First-principles data

Q: What does r2SCAN give for GaLa2N3 (C2/c)?
A: The bulk modulus K is 132 GPa.